Simulation summary

the (110) surface of non-polar orthorhombic (Pbcn) ZrO2 (with water at a chemical potential of -1.5 eV from a free molecule's energy at 0 K, lowest termination found) was studied in r2SCAN+rVV10 (remark: this method missed its lab check; the Pbcn crystal isn't quite a minimum), where its surface energy equals 1.28 J/m².